Within r2SCAN+rVV10, a substitutional cobalt impurity at the copper site (CoCu) (2-fold site) in CuSbS<sub>2</sub> [P-1] (on 1 of 8 sublattice sites) is found to have a substitution energy E<sub>sub</sub> of 0.41 eV.

InGaGe<sub>2</sub>Te<sub>6</sub> [P312] was studied in r2SCAN+D3(BJ), where its volume equals 31.0 Å3/atom.

A (110)-oriented surface of FrPbSb [C2/m] (8.6 Å thick film) was studied in r²SCAN, where its average distance from each atom to its closest neighbor equals 3.252 Å, its slab thickness between the outermost nuclei equals 7.404 Å and its closest atom–atom distance equals 2.848 Å.

Within r²SCAN, Np<sub>2</sub>AsP [P4/mmm] is found to have an electronic density of states near the Fermi level (within about 0.4 eV) of 0.961 states/eV per atom, a DOS spin polarization near E<sub>F</sub> of 90.19 %, a highest spin moment of any atom of 3.716 μ_B and a mixing enthalpy with respect to Pm-3m NpAs and Pm-3m NpP of 12.47 meV per atom.